zero-bias MIM junction of FE ZrO$_2$(111) (Pca2_1) with Ru(0001) on both sides, 6 cation planes thick, hcp Ru strained to fit the film, abrupt single-domain model, polarization counted from cubic fluorite, with 1/2 O removed and 1/2 N added for each outermost cation at its top interface | r2SCAN+rVV10 (remark: not checked against measurements) | up-minus-down polarization difference in n-type SBH, averaged over both electrodes -0.18 eV | up-polarity energy with respect to down polarity -0.22 J/m2 | top-electrode bias that makes the up and down polarization states degenerate, to first order 0.33 V
a shorted capacitor of polar (Pca21) Hf0.5Zr0.5O2 (111) between Ir(111) electrodes, 6 cation planes thick, ordered alloy, fcc Ir strained to fit the film, abrupt single-domain model, polarization counted from cubic fluorite, with 1/2 O added for each outermost cation at its top interface | RPBE on r2SCAN+rVV10 geometries (remark: not checked against measurements) | up-minus-down polarization difference in n-type SBH, averaged over both electrodes -0.17 eV | up-polarity energy with respect to down polarity -0.42 J/m2
a shorted capacitor of wurtzite Al0.67Sc0.33N (0001) between Pt(111) electrodes, 8 cation planes thick, ordered alloy with zigzag chains of the rarer cation, fcc Pt strained to fit the film, abrupt single-domain model, with Ta in place of the metal of the electrode's first plane at its top interface | RPBE on r2SCAN+rVV10 geometries (remark: not checked against measurements; an electrode reconstructed) | up-minus-down polarization difference in n-type SBH, averaged over both electrodes 0.28 eV | up-polarity energy with respect to down polarity 2.24 J/m2
MFM capacitor at 0 V (ferroelectric: tetragonal P4mm PbZr$_{0.5}$Ti$_{0.5}$O$_3$ (001), both electrodes: V (001)), 16 cation planes thick, ending in (Zr,Ti)O2 below and PbO above, ordered alloy, bcc V strained to fit the film, single domain | PBEsol on r2SCAN+rVV10 geometries (remark: not checked against measurements; the electrode is strained by up to 5.3%; a band edge is near the Fermi level in r2SCAN+rVV10, so carriers may spill into the film; an interface reacted; carriers spilled into the film in r2SCAN+rVV10, so barriers and fields reflect a pinned band edge, not the interface) | up-minus-down polarization difference in n-type SBH, averaged over both electrodes -0.08 eV
ferroelectric Pca2_1 Hf$_{0.5}$Zr$_{0.5}$O$_2$(001) film sandwiched between Ti-terminated TiN(111) electrodes under short-circuit conditions, 8 cation planes thick, ordered alloy, rock-salt TiN strained to fit the film, abrupt single-domain model, polarization counted from cubic fluorite, with Hf in place of all the outermost cations at its top interface | TASK on r2SCAN+rVV10 geometries (remark: not checked against measurements) | up-minus-down polarization difference in n-type SBH, averaged over both electrodes 0.41 eV
a shorted capacitor of wurtzite AlN (0001) between Ru(0001) electrodes, 8 cation planes thick, hcp Ru strained to fit the film, abrupt single-domain model, with 1/3 N removed for each outermost cation at its top interface | TASK on r2SCAN+rVV10 geometries (remark: not checked against measurements) | up-minus-down polarization difference in n-type SBH, averaged over both electrodes -1.18 eV
a shorted capacitor of wurtzite Al0.67Sc0.33N (0001) between Ti-ended TiN(111) electrodes, 8 cation planes thick, ordered alloy with zigzag chains of the rarer cation, rock-salt TiN strained to fit the film, abrupt single-domain model, with Ru in place of the metal of the electrode's first plane at its top interface | TASK on r2SCAN+rVV10 geometries (remark: not checked against measurements; the electrode is strained by up to 5.6%; an electrode reconstructed) | up-minus-down polarization difference in n-type SBH, averaged over both electrodes -0.55 eV
zero-bias MIM junction of FE Hf$_{0.5}$Zr$_{0.5}$O$_2$(111) (Pca2_1) with Ru(0001) on both sides, 6 cation planes thick, ordered alloy, hcp Ru strained to fit the film, abrupt single-domain model, polarization counted from cubic fluorite, with In in place of all the outermost cations and 1/2 O removed for each outermost cation at its top interface | RPBE on r2SCAN+rVV10 geometries (remark: not checked against measurements) | up-minus-down polarization difference in n-type SBH, averaged over both electrodes 0.06 eV | up-polarity energy with respect to down polarity -0.59 J/m2